CsCl-type LiPd [Pm-3m, no. 221]
functional: r2SCAN+rVV10
theoretical density: 7.38 g/cm^3
signed distance to the hull of all other phases (positive above): 21 meV atom⁻¹
cohesive energy per atom: 3.39 eV/atom
density of states at the Fermi level: 0.31 per eV per atom